{"compound": "pyridine adsorbed on aminated monoclinic HfO2(001), with 3.8 bridging NH2 and 3.8 bridging OH per nm²", "system": "coverage 0.95 per nm², intact", "method": "r2SCAN+rVV10", "remark": "the surface is metastable, as it has a lower form", "shortest bond from adsorbate N to surface Hf [angstrom]": 2.64}
{"compound": "NH2N on Hf/N-terminated HfN(100)", "method": "rev-vdW-DF2", "shortest N–Hf bond length between adsorbate and surface [angstrom]": 2.14, "r(N–N) within the adsorbate [angstrom]": 1.43, "d_max(N-H) within the adsorbate [angstrom]": 1.04}